DFT results

Gallium on the cobalt site (GaCo) (6-fold site) in cubic Zr4Co7Ge6 (No. 229) (1 of 14 replaced) was studied in DFT (r2SCAN), where its lattice constant a equals 7.889 Å, its ⟨d⟩ from the doped site to its 6 NNs equals 2.628 Å and its volume change per atom equals 2.446 %.